DFT results

## Ta substituting for Ru at the Σ3 (111)[1-10] symmetric tilt grain boundary in CsCl-type RuAl, 1.62 solute atoms per nm²
DFT (r2SCAN) results
shortest Ta-Ru distance: 2.40 Å
shortest Ta-Al distance: 2.66 Å
Bader charge of the Ta solute: 0.79 e
expansion normal to the boundary, relative to the clean one: 0.06 Å

## hexagonal lanthanum(III) oxide in P-3m1, substitutional vanadium on the La site, net spin 1 μB at charge +3 and 0 μB at charge +2
HISS results
mass-weighted displacement ΔQ between the charge states (+3/+2): 3.63 amu^½ Å
largest displacement of an atom between the charge states (+3/+2): 0.25 Å